Computed values

crystal; space group; system; functional; work function [eV]
Ba2Ag(100) surface; I4/mmm, No. 139; 12.2 Å film; HSEsol+SOC; 2.6
Sc4Bi2O(100) surface; I4/mmm, No. 139; 6.4 Å film; hybrid DFT (HSE06); 3.3
Y2GeAs; -; thin film exposing the (010) face, about 11 Å thick (on the ordered crystal's own axes), with Sc for the outermost Y; optB86b-vdW; 4.6
Zr5Cu2Al(100) surface; I4/mmm, No. 139; 6.4 Å film; DFT (r2SCAN); 3.7
MgMnAu2(110) surface; Fm-3m, No. 225; 4.5 Å film; hybrid DFT (HSE06); 4.0
VMo2; C2/m; (001) surface, 17.4 Å film; r2SCAN+rVV10; 4.7
Ir2Pt(010) surface; Cmcm, No. 63; 11.6 Å film; DFT (r2SCAN); 5.7
Fe8N(101) surface; I4/mmm, No. 139; 4.1 Å film; DFT-PBEsol; 4.8